crystal	space group	theory	remark	formation energy [eV per atom]
Zr2Cu2Ag2InAl	P-4m2, #115	optB88-vdW	doubtful: it includes the strain energy of another functional's geometry	-0.18
RuIr3	I4/mmm, #139	hybrid DFT (HSE06)	-	-0.03
YZr2Au	P4mm, #99	DFT (PBEsol)	-	-0.33
ordered Ba0.5Sr0.5O2	Cmmm, #65	r²SCAN+D4	-	-2.10
TiVW2N4	Pmm2, #25	MACE-MPA-0 (machine-learned potential)	-	-0.77
TiTa2Cr	P4/mmm, #123	hybrid DFT (HSE06)	-	0.25
Li2GeSe3	Imm2, #44	r²SCAN+SOC	-	-0.89
Sc4InGaC2	P-6m2	DFT (PBEsol)	-	-0.58
In4Al3P2Sb5	R3m, #160	vdW-DF-cx	doubtful: it includes the strain energy of another functional's geometry	-0.10
CaGeTe2	Pm, #6	DFT (r2SCAN)	-	-0.95
MgZnSn	F-43m, #216	DFT (PBEsol)	-	-0.12
YAuO2	R-3m, #166	DFT (PBEsol)	-	-2.30